Task: estimate the r2SCAN meta-GGA result for La2CoIrO6 (P21/c) (remark: 34% if the elements aren't told apart).
Answer: fractional area of the dominant set of symmetry-equivalent faces on the Wulff polyhedron 20 %

Task: estimate the the study of a defect (r²SCAN, against HSE06's band edges) result for an oxygen vacancy in perovskite LaTmO$_3$.
Answer: defect formation energy (DFE) with E$_F$ at the center of the band gap, under defect-favoring growth conditions -0.20 eV

In the lab, BiCrO3 (perovskite, C2/c) shows a density of 8.715 g/cm³ (from unit-cell volume).
Q: What does r²SCAN+rVV10 give for orthorhombic bismuth chromite?
A: The density is 8.92 g/cc, the E$_{hull}$ (compound itself excluded from the hull) is 4 meV/atom and the cohesive energy of the solid is 4.88 eV/atom.

Task: estimate the r²SCAN+rVV10 result for In$_3$SbS$_6$ (P2$_1$/m).
Answer: calculated smallest valence-to-conduction band separation at the same k-point 1.88 eV

Q: What does r2SCAN meta-GGA give for La$_3$Au$_4$In$_7$ (C2/m)?
A: The formation energy from the elements is -0.69 eV/atom.

Q: What does r2SCAN meta-GGA give for the Zr$_3$Bi(110) surface (I$\bar{4}$)?
A: The workfunction is 3.45 eV.

Q: What does r2SCAN meta-GGA give for Fe5GeB2 (I4/mcm)?
A: The formation energy from the elements is -0.16 eV/atom.

Task: estimate the r2SCAN meta-GGA result for YNb$_2$Ga$_4$ (I4/mmm).
Answer: B$_0$ 126 GPa

Task: estimate the r²SCAN+rVV10 result for Sb$_3$AsTe$_3$ (R$\bar{3}$m).
Answer: formation energy from the elements -0.07 eV/atom

Task: estimate the BEEF-vdW, on RPBE's structures result for the B20 cobalt monosilicide(100) surface (P2$_1$3).
Answer: BEEF-vdW hydrogen adsorption energy E$_{ads}$ -0.04 eV, E$_{ads}$ of CO (BEEF-vdW) -1.77 eV and hydrogen adsorption energy minus CO adsorption energy calculated with the BEEF-vdW functional 1.73 eV

Q: What does r2SCAN meta-GGA give for a neutral carbon vacancy in ThHfZr$_2$C$_4$ (R3m) (C-rich growth conditions)?
A: The ΔE$_f$ is 0.20 eV.

Task: estimate the r²SCAN+rVV10 result for the Ti$_5$Sb$_3$(010) surface (Pnma).
Answer: workfunction 4.38 eV